First-principles data

We ran HSE06-D3(BJ)//r²SCAN+rVV10 with a ωB97M-V cluster correction on the etch step (*Ge)(*GeH)(*Si)SiH + HF(g) → (*Ge)(*GeH)SiHF + *SiH (HF breaking the Si-Si back bond) on H-terminated Si0.5Ge0.5(100)-(2×1) with one H per dimer atom (at the Si that starts bonded to H at 1.49, Si at 2.36, Ge at 2.40 and Ge at 2.45 Å, whose 2.36 Å bond breaks, 1.22 nm² cell) (remark: r2SCAN+rVV10 missed its lab check on barriers; one random arrangement of the alloy) and found that its activation barrier (from the adsorbed state) is 1.83 eV, its transition-state energy (relative to the separated reactants) is 1.64 eV, its reverse barrier is 2.30 eV and its overall barrier (largest rise from any state to a later one) is 1.83 eV.
We ran r²SCAN+rVV10 on the reaction BuPO3H2 → O2P(OH)Bu* + H* (by O-H scission, opening one of the surface's Si-Si bonds; BuPO3H2 = butylphosphonic acid) on H-capped silicon (100)-(2×1) surface, one H on each atom of the dimers (1.18 nm² cell) (remark: this method missed its lab check on barriers; a lower path may exist) and found that its activation barrier (from the adsorbed state) is 1.05 eV and its transition-state energy (relative to the separated reactants) is 0.39 eV.
When the reaction HfCpCl3 → Hf(C5H5)Cl2* + Cl* (HfCpCl3 = trichloro(cyclopentadienyl)hafnium) on bare Ru(0001) (1.01 nm² cell) is calculated with r²SCAN+rVV10 (remark: this method missed its lab check on barriers; the adsorbed molecule has a nearly broken bond), the activation barrier (from the adsorbed state) is 0.68 eV.
When the ligand transfer F* + Hhfac → hfac* + HF, which hands hfac to a top Zn atom (originally bonded to 5 F) on ZnF2(110) (1.65 nm² cell) is calculated with r²SCAN+rVV10 (remark: this method missed its lab check on barriers; a lower path may exist; no saddle was found; the product has a lower form), the activation barrier (from the adsorbed state) is 1.30 eV and the overall barrier (largest rise from any state to a later one, desorption included) is 1.30 eV.
When the reaction O-H* + HfCp2Me2 → O-Hf(C5H5)2Me* + CH4 (HfCp2Me2 = bis(cyclopentadienyl)dimethylhafnium) on non-crystalline SiO2 with 4.1 surface OH groups per square nanometer (1.45 nm² cell) is calculated with r²SCAN+rVV10 (remark: this method missed its lab check on barriers; a lower path may exist; one patch of a glass that a learned potential made; the slab has a lower form), the activation barrier (from the adsorbed state) is 0.46 eV and the transition-state energy (relative to the separated reactants) is -0.74 eV.
We ran HSE06-D3(BJ)//r²SCAN+rVV10 on the reaction HfCl4 → HfCl3* + Cl* on non-crystalline HfO2 with 6.7 surface OH groups per square nanometer (1.19 nm² cell) (remark: r2SCAN+rVV10 missed its lab check on barriers; one patch of a glass that a learned potential made) and found that its activation barrier (from the adsorbed state) is 0.66 eV and its transition-state energy (relative to the separated reactants) is -2.37 eV.
When the reaction [C2H3O2]* + Hf(NEtMe)4 → NEtMe* + [C2H3O2]Hf(NEtMe)3 (Hf(NEtMe)4 = tetrakis(ethylmethylamido)hafnium) at a full inhibitor layer of acetic acid (bound by AcOH + NH2* → C2H3O2* + NH3; 4.3 per nm²) on amorphous Si3N4 with surface densities of 4.3 NH2 and 4.3 NH per nm² (1.16 nm² cell) is calculated with ωB97M-V//r²SCAN+rVV10 (remark: not checked against measurements; crowded by its periodic images; from a constrained structure, not a true saddle; its edge-sharing tetrahedra may be unusually reactive; one patch of a glass that a learned potential made; the slab has a lower form), the activation barrier (from the adsorbed state) is 2.40 eV.
When the reaction SiMe2(NMe2)2 → SiMe2(NMe2)* + NMe2* (dissociative adsorption) on bare TiN film surface, (100) orientation (1.16 nm² cell) is calculated with rev-vdW-DF2//r²SCAN+rVV10 (remark: r2SCAN+rVV10 missed its lab check on barriers; crowded by its periodic images; its electronic state is in doubt), the activation barrier (from the adsorbed state) is 0.45 eV and the overall barrier (largest rise from any state to a later one) is 0.45 eV.
When the etch step HCl(g) → Cl (on 1 Ti) + H (on 1 O) (HCl splitting its H-Cl bond, starting over Ti and O) on hydroxylated anatase TiO2(001), with 4.7 terminal OH per nm² (1.28 nm² cell) is calculated with RPBE//r²SCAN+rVV10 (remark: not checked against measurements), the activation barrier (from the adsorbed state) is 0.37 eV, the transition-state energy (relative to the separated reactants) is 0.44 eV, the reverse barrier is 0.20 eV and the overall barrier (largest rise from any state to a later one) is 0.44 eV.
When the reaction SiH2Cl2(g) + H* → SiHCl2* + H2(g) (exchange with a surface group; the two bonds swap partners) at a surface Ge atom on H/Ge(001)-(2×1) (2.56 nm² cell) is calculated with ωB97M-V//r²SCAN+rVV10 (remark: not checked against measurements; a lower path may exist), the activation barrier (from the adsorbed state) is 2.50 eV, the transition-state energy (relative to the separated reactants) is 2.15 eV, the reverse barrier (from the adsorbed products) is 2.69 eV and the overall barrier (largest rise from any state to a later one, desorption included) is 2.50 eV.
When the reaction O-H* + ZnMe2 → O-ZnMe* + CH4 (first ligand exchange) on hydroxylated β-Ga2O3(010), with 5.8 terminal OH and 5.8 bridging OH per nm² (1.37 nm² cell) is calculated with RPBE//r²SCAN+rVV10 (remark: r2SCAN+rVV10 missed its lab check on barriers), the activation barrier (from the adsorbed state) is 0.38 eV, the transition-state energy (relative to the separated reactants) is 0.64 eV, the reverse barrier (from the adsorbed products) is 1.81 eV and the overall barrier (largest rise from any state to a later one, desorption included) is 0.64 eV.
When the reaction Cl* + H* → HCl(g) (recombinative desorption) at the two atoms of one dimer (Si-Cl and C-H) on otherwise H-passivated Si(001)-2×1 surface (2.36 nm² cell) is calculated with ωB97M-V//r²SCAN+rVV10 (remark: r2SCAN+rVV10 missed its lab check on barriers; a lower path may exist), the activation barrier is 3.22 eV, the reverse barrier (from the adsorbed products) is 0.20 eV and the overall barrier (largest rise from any state to a later one, desorption included) is 3.34 eV.
When the reaction O-H* + ZnMe2 → O-ZnMe* + CH4 (first ligand exchange) on hydroxylated bixbyite In2O3(111), OH_br density = 3.4 nm⁻² (br = bridging) (1.78 nm² cell) is calculated with rev-vdW-DF2//r²SCAN+rVV10 (remark: r2SCAN+rVV10 missed its lab check on barriers), the activation barrier (from an intermediate) is 0.81 eV, the transition-state energy (relative to the separated reactants) is 0.00 eV, the reverse barrier (from the adsorbed products) is 0.82 eV and the overall barrier (largest rise from any state to a later one, desorption included) is 0.81 eV.
We ran rev-vdW-DF2//r²SCAN+rVV10 on the reaction C2F3O2* + H* → CF3COOH at a full inhibitor layer of CF3COOH (bound by CF3COOH + OH* → C2O2F3* + H2O; 3.6 per nm²) on non-crystalline Al2O3 with 7.2 surface OH groups per square nanometer (1.11 nm² cell) (remark: r2SCAN+rVV10 missed its lab check on layers' densities and losses; one patch of a glass that a learned potential made; the slab has a lower form) and found that its activation barrier is 0.82 eV, its reaction energy (to the adsorbed products) is 0.72 eV, its reaction energy (to the separated products) is 1.46 eV and its desorption energy of the gaseous product is 0.75 eV.
When the reaction O-H* + Ru(dmpd)2 → O-Ru(dmpd)* + Hdmpd (Ru(dmpd)2 = bis(2,4-dimethylpentadienyl)ruthenium) on non-crystalline Ta2O5 with 4.7 surface OH groups per square nanometer (1.27 nm² cell) is calculated with r²SCAN+rVV10 (remark: this method missed its lab check on barriers; a higher saddle may lie on the way; one patch of a glass that a learned potential made; the slab has a lower form), the activation barrier (from the adsorbed state) is 0.60 eV and the transition-state energy (relative to the separated reactants) is -0.80 eV.
We ran optB88-vdW//r²SCAN+rVV10 on the reaction PC4H11O3* → PC4H10O2* + HO* at a full inhibitor layer of butylphosphonic acid (bound by BuPO3H2 → PC4H10O3* + ½ H2; 5.4 per nm²) on bare W(110) (1.48 nm² cell) (remark: r2SCAN+rVV10 missed its lab check on layers' densities and losses; an unconfirmed saddle; other bonds change too; the initial surface has a lower form) and found that its activation barrier is 0.62 eV.
We ran r²SCAN+rVV10 on the reaction O-H* + (O)2Zr(C5H5)(NMe2)* → (O)3Zr(C5H5)* + HNMe2 (later ligand exchange; following O-H* + ZrCp(NMe2)3 → O-Zr(C5H5)(NMe2)2* + HNMe2 and then O-H* + O-Zr(C5H5)(NMe2)2* → (O)2Zr(C5H5)(NMe2)* + HNMe2; the grafted Zr is bonded to three O of the surface) on hydroxylated monoclinic-phase ZrO2 (-111), bridging OH site density 4.5 per nm² (1.33 nm² cell) (remark: this method missed its lab check on barriers) and found that its activation barrier is 1.09 eV, its reverse barrier (from the adsorbed products) is 0.70 eV and its overall barrier (largest rise from any state to a later one, desorption included) is 1.47 eV.
We ran rev-vdW-DF2 on r²SCAN+rVV10 geometries on the reaction Si-H + H2 → Si-H + H2 of one molecule with one Si-H bond in hydrogenated a-SiC containing 42 atom % H (Si40C44H60 supercell) (at the bond with the lowest transition state found) (remark: barely checked against measurements; the glass is a bond-switching model; probably about 0.2 eV too low, to judge by coupled cluster on molecules) and found that its activation barrier (from the molecule's lowest state beside the bond) is 2.27 eV.
We ran r²SCAN on r²SCAN+rVV10 geometries on the reaction P-O + H2O → P-OH + H-O of one molecule with one P-O bond in P2O5-SiO2 glass with an atomic ratio Si:P of 8:1 (model composition Si32P4O74) (at one 1.54 Å bond picked as typical, with the attacked P bonded to 4 O, and the leaving O to 1 P and 1 Si at an angle of 157° to the bond) (remark: barely checked against measurements; the glass is a bond-switching model; other bonds change too; probably about 0.2 eV too low, to judge by coupled cluster on molecules; the highest of 2 saddles; the H passes by way of another atom; includes the molecule's move from another atom, where it may react more easily; a higher saddle may lie on the way) and found that its activation barrier (from the molecule's lowest state beside the bond) is 1.04 eV.
We ran RPBE//r²SCAN+rVV10 on the reaction B2H6(g) → BH3* + BH3(g) (dissociative adsorption; one BH3 stays on the Ga atom) at the two atoms of one dimer (bare Si and bare Ga) on otherwise H-passivated Si(001)-2×1 surface (2.36 nm² cell) (remark: r2SCAN+rVV10 missed its lab check on barriers; the products lie above the transition state; the saddle covers only part of the step) and found that its activation barrier (from the adsorbed state) is 0.34 eV, its transition-state energy (relative to the separated reactants) is 0.46 eV and its overall barrier (largest rise from any state to a later one, desorption included) is 0.62 eV.
When the ligand transfer F* + GaCl3 → Cl* + GaFCl2, which hands Cl to a top Zn atom (originally bonded to 4 F and 1 O) on (10-10) surface of fluorinated wurtzite-type ZnO, 11.9 F atoms/nm² (1.34 nm² cell) is calculated with r²SCAN+rVV10 (remark: this method missed its lab check on barriers; a higher saddle may lie on the way; a lower path may exist; a surface atom is also pulled from its site; the barrier may be largely the molecule's release from another site; the surface is metastable, as it has a lower form), the activation barrier (from the adsorbed state) is 0.85 eV, the transition-state energy (relative to the separated reactants) is -0.55 eV and the reverse barrier (from the adsorbed products) is 0.97 eV.
When the reaction Cl* + SiMe3* → SiMe3Cl (ligand's removal by a reducing agent's fragment; following SiMe3Cl → SiMe3* + Cl*; the grafted Si is bonded to one Ir of the surface) on pristine Ir(111) surface (1.02 nm² cell) is calculated with RPBE//r²SCAN+rVV10 (remark: not checked against measurements), the activation barrier is 1.14 eV and the reverse barrier (from the adsorbed products) is 1.07 eV.
When the reaction O-In(NMe2)2* + H2O → O-In(NMe2)(OH)* + HNMe2 (co-reactant's ligand exchange; following O-H* + In(NMe2)3 → O-In(NMe2)2* + HNMe2; the grafted In is bonded to one O and one OH of the surface) on non-crystalline InGaZnO4 with 6.9 surface OH per nm² (1.16 nm² cell) is calculated with RPBE//r²SCAN+rVV10 (remark: r2SCAN+rVV10 missed its lab check on barriers; a barrierless path may exist; one patch of a glass that a learned potential made), the activation barrier (from the adsorbed state) is 0.18 eV, the transition-state energy (relative to the separated reactants) is -0.10 eV, the reverse barrier (from the adsorbed products) is 0.91 eV and the overall barrier (largest rise from any state to a later one, desorption included) is 0.67 eV.
We ran optB88-vdW//r²SCAN+rVV10 on the reaction MoCl5 → MoCl4* + Cl* on pristine Cu(111) (0.88 nm² cell) (remark: r2SCAN+rVV10 missed its lab check on barriers) and found that its activation barrier (from the adsorbed state) is 0.24 eV and its transition-state energy (relative to the separated reactants) is -2.44 eV.
When the reaction SiMe2(nBu)(NMe2) → C8H20NSi* + H* (by C-H scission; SiMe2(nBu)(NMe2) = butyl(dimethylamino)dimethylsilane) on bare Mo(110) (1.12 nm² cell) is calculated with r²SCAN+rVV10 (remark: this method missed its lab check on barriers; crowded by its periodic images), the activation barrier (from the adsorbed state) is 0.44 eV and the transition-state energy (relative to the separated reactants) is -1.22 eV.
We ran r²SCAN+rVV10 on the etch step NF3(g) → F (on 1 Al) + 2 F (each on 2 Al) + N (on 2 Al and 2 Ni) (NF3 breaking its N-F bond) on bare NiAl(110) (0.92 nm² cell) (remark: not checked against measurements) and found that its activation barrier (from the adsorbed state) is 0.21 eV, its transition-state energy (relative to the separated reactants) is 0.06 eV, its reverse barrier is 10.37 eV and its overall barrier (largest rise from any state to a later one) is 0.21 eV.
We ran r²SCAN+rVV10 on the reaction C4H12NOSi* + H2 → C4H13NOSi + H* at a full inhibitor layer of bis(dimethylamino)dimethylsilane (bound by SiMe2(NMe2)2 + H* → SiC4H12N* + C2H7N; 1.4 per nm²) on Cu2O(100) with 5.6 bridging OH/nm² (model of native copper oxide) (1.43 nm² cell) (remark: this method missed its lab check on layers' densities and losses) and found that its activation barrier (from the adsorbed state) is 0.91 eV, its transition-state energy (relative to the separated reactants) is 0.84 eV, its reaction energy (from the separated reactants to the adsorbed products) is 0.71 eV, its reaction energy (from the separated reactants to the separated products) is 0.91 eV and its desorption energy of the gaseous product is 0.20 eV.